| formula | symmetry | functional | bulk modulus B [GPa] |
|---|---|---|---|
| PdIrTe4 | P2/m | r2SCAN+rVV10 | 61 |
| Sr2In | P-62m | r2SCAN | 23 |
| SrPd2As2 | I4/mmm | r2SCAN | 90 |
| YMn2O6 | P-31m | r2SCAN+U | 166 |